{"formula": "2H-aluminium nitride", "case": "Pd incorporated on the Al sublattice, charge 0, spin 3/2, about C3v symmetry, nucleus: Al with 4 N at 1.86 to 1.90 Å, 3.14 Å from the atom with the most spin, mean of 6 alike", "xc": "DD-PBE0 on HSE06 geometries", "aluminum-27 nuclear quadrupole coupling eQV_zz/h [MHz]": -2.19, "Voronoi atomic spin population ρ [electrons]": 0.009}